First-principles data

AlBNAs in R3m, -1% uniaxial strain along [0001] | PET-OMAD-S+D3(BJ) (machine-learned potential) | energy relative to the unstrained cell: 1.147 meV/atom | uniaxial stress, positive in tension: -3.149 GPa
MoNTi in I4₁md | GGA-PBE | density of states within about 0.2 eV of the Fermi level: 0.823 states/eV per atom
AlN₂Y in P3m1 | GGA-PBE | hole mass (harmonic mean over directions): 1.951 m_e
GeSiV in P4/nmm | r²SCAN (remark: without LO-TO splitting) | top optical phonon: 377 cm-1